When a (101)-oriented surface of Co2 Fe2 Pd1 (I4/mmm) (10.9 Å thick film) is calculated with DFT (PBEsol), the surface energy is 2.49 J/m2.
We ran vdW-DF-cx on a (010)-oriented surface of Sc2 Te3 (Immm) (11.5 Å thick film) (remark: doubtful: it includes the strain energy of another functional's geometry) and found that its surface energy is 0.45 J/m2.
We ran MACE-MPA-0 (machine-learned potential) on a (11-20)-oriented surface of Cd2 In2 O5 (R3m) (5.3 Å thick film) and found that its surface energy is 0.84 J/m2.
When a (010)-oriented surface of Al4 As3 In1 Sb2 (Cm) (6.3 Å thick film) is calculated with MS-B86bl (remark: doubtful: it includes the strain energy of another functional's geometry), the surface energy is 0.60 J/m2.
When a (110)-oriented surface of F6 Fr3 Ir1 (Fm-3m) (10.2 Å thick film) is calculated with DFT (PBEsol), the surface energy is 0.24 J/m2.
When a (010)-oriented surface of Br1 H1 O1 Rb2 (P21/m) (6.6 Å thick film) is calculated with hybrid DFT (HSE06), the surface energy is 0.21 J/m2.
We ran r2SCAN+D3(BJ)-ATM on a (101)-oriented surface of Cu2 Nb1 Zr3 (P4/mmm) (9.3 Å thick film) and found that its surface energy is 2.21 J/m2.
We ran DFT-LDA on the (001) surface of Ba2InO4 (I4/mmm) (13.1 Å film) and found that its surface energy is 0.76 J/m2.
When a (010)-oriented surface of Al1 As3 In4 Sb2 (Cm) (4.4 Å thick film) is calculated with PET-MAD-S 1.6 (machine-learned potential), the surface energy is 0.46 J/m2.
We ran BEEF-vdW on a (10-10)-oriented surface of Cu1 Hf2 Zn6 (P-3m1) (9.2 Å thick film) (remark: doubtful: it includes the strain energy of another functional's geometry) and found that its surface energy is 1.34 J/m2.
We ran EAM (force field) on a (0001)-oriented surface of Co2 Ni1 Pt3 (P-3m1) (19.3 Å thick film) and found that its surface energy is 2.60 J/m2.
We ran DFT (r2SCAN) on a (110)-oriented surface of Co2 Ga8 Mn1 (Cmmm) (6.4 Å thick film) (remark: doubtful: it includes the strain energy of another functional's geometry) and found that its surface energy is 1.21 J/m2.
We ran DFT (PBEsol) on the (010) surface of La4RuAu (C2/c) (12.7 Å film) and found that its surface energy is 0.66 J/m2.
When a (100)-oriented surface of Cu1 Ge2 Pd1 Sr1 (I-4m2) (4.3 Å thick film) is calculated with PET-OMAD-S (machine-learned potential), the surface energy is 0.94 J/m2.
We ran DFT (r2SCAN) on a (110)-oriented surface of Cr1 W1 (Pm-3m) (10.6 Å thick film) and found that its surface energy is 3.55 J/m2.
We ran CHGNet 0.3.0 (machine-learned potential) on a (110)-oriented surface of Co1 Pt8 (I4/mmm) (17.5 Å thick film) and found that its surface energy is 1.20 J/m2.
When a (001)-oriented surface of Co2 Fe3 (I4/mmm) (21.1 Å thick film) is calculated with EAM (force field), the surface energy is 1.81 J/m2.
When a (11-20)-oriented surface of Ge1 Mn1 Pt1 (P-6m2) (6.4 Å thick film) is calculated with DFT (PBEsol), the surface energy is 1.46 J/m2.
We ran r2SCAN+rVV10 on a (11-20)-oriented surface of Cu1 Ge2 La2 Ni1 (P-6m2) (6.2 Å thick film) and found that its surface energy is 1.54 J/m2.
We ran vdW-DF-cx on a (100)-oriented surface of D022 NbAl3 (I4/mmm) (9.6 Å thick film) (remark: doubtful: it includes the strain energy of another functional's geometry) and found that its surface energy is 2.37 J/m2.
When the (10-10) surface of Co4ZnGa3 (R-3m) (4.6 Å film) is calculated with DFT (PBEsol), the surface energy is 1.85 J/m2.
We ran hybrid DFT (HSE06) on a (101)-oriented surface of Al3 Cu1 Rh2 (P4/mmm) (11.2 Å thick film) (remark: doubtful: it includes the strain energy of another functional's geometry) and found that its surface energy is 2.36 J/m2.
When a (11-20)-oriented surface of As2 Na1 Pb2 Rb1 (P3m1) (6.4 Å thick film) is calculated with MACE-MPA-0 (machine-learned potential), the surface energy is 0.29 J/m2.
When the (0001) surface of PtPd3Bi8 (R-3) (11.7 Å film) is calculated with DFT (r2SCAN), the surface energy is 0.78 J/m2.
We ran DFT (PBEsol) on a (100)-oriented surface of C1 N5 Nb2 Ti4 (C2/m) (13.6 Å thick film) and found that its surface energy is 2.74 J/m2.
When the (110) surface of MgHfIr2 (P4/mmm) (11.4 Å film) is calculated with DFT (PBEsol), the surface energy is 2.19 J/m2.
We ran HSE12 on a (101)-oriented surface of Ag9 Cu1 (P4/m) (6.8 Å thick film) (remark: doubtful: it includes the strain energy of another functional's geometry) and found that its surface energy is 0.96 J/m2.
When a (10-11)-oriented surface of hexagonal ZrO (P-62m) (5.2 Å thick film) is calculated with DFT-LDA (remark: doubtful: it includes the strain energy of another functional's geometry), the surface energy is 1.94 J/m2.
We ran PET-MAD-S 1.6 (machine-learned potential) on a (001)-oriented surface of Au1 Cu1 In1 (I4/mmm) (6.8 Å thick film) and found that its surface energy is 0.72 J/m2.
We ran SCAN on a (0001)-oriented surface of Be1 O1 (P63/m) (8.3 Å thick film) (remark: doubtful: it includes the strain energy of another functional's geometry) and found that its surface energy is 1.37 J/m2.
When a (10-10)-oriented surface of Rh5 W1 (P-62m) (4.1 Å thick film) is calculated with MACE-MPA-0 (machine-learned potential), the surface energy is 2.38 J/m2.
We ran rev-vdW-DF2 on the (100) surface of Rh2Sb (Pnma) (11.4 Å film) (remark: doubtful: it includes the strain energy of another functional's geometry) and found that its surface energy is 1.14 J/m2.